Calculated properties

Co1 Fe5 (010) (space group No. 65), 12.0 Å film | GGA-PBEsol | work function: 4.95 eV
tungsten disulfide, neutral W-site vacancy (V_W) in a sheet, 36-atom cell, W-rich | GGA-PBEsol (remark: doubtful: it includes the strain energy of another functional's geometry) | formation energy: 6.91 eV